Within the Bethe-Salpeter equation (on r2SCAN's bands), LiYF4 (YLF) (I41/a) (gap: G0W0) is found to have an Eb^BSE (lowest singlet exciton) of 2.651 eV, an energy separation from S1 to the first bright excitonic state of 34 meV, an energy spacing from the lowest singlet exciton (S1) to the first nondark one of 34 meV, a total oscillator strength f_tot of the first bright exciton of 0.43 per nm³, an oscillator strength of the first bright exciton along its strongest polarization direction of 0.6 per nm³ and a singlet–triplet energy gap ΔEST of 155.7 meV. Within the Bethe-Salpeter equation (on r2SCAN's bands), LaAuO2 (P63/mmc) (gap: HSE06) is found to have an Eb^BSE (lowest singlet exciton) of 0.401 eV and an energy spacing from the lowest singlet exciton (S1) to the first nondark one of 73 meV.